DFT-r2SCAN run on SrCd2Sb2(11-20) [#164], slab thickness = 4.7 Å (remark: doubtful: it includes the strain energy of another functional's geometry) finished: surface energy = 0.5 J/m2